DFT results

Σ77 (8-23)[11-2] symmetric tilt grain boundary in CsCl-type RhAl by DFT (PBEsol) (remark: not checked against measurements) → grain boundary energy 1.635 J/m²
gaseous Zr(SiCl3)Cl3⁻, doublet, anion of: trichloro(trichlorosilyl)zirconium by ωB97X-D3(BJ) → largest Cl-Zr-Si angle 115 degrees